{"formula": "hexagonal Lu5Sn3", "sg": "P6_3/mcm", "case": "r2SCAN-relaxed structure", "xc": "HSE06", "ρ₀λ product along a (constant mean free path approximation) [×10⁻¹⁶ Ω m²]": 44.5, "ρλ along the c axis at constant λ [×10⁻¹⁶ Ω m²]": 31.4, "ρλ product (constant mean free path, from the direction-averaged conductivity) [×10⁻¹⁶ Ω m²]": 39.0}
{"formula": "Li2AuIn", "sg": "F-43m", "xc": "LAK", "remark": "not checked against measurements", "ρ₀λ product (constant mean free path approximation) [×10⁻¹⁶ Ω m²]": 9.80}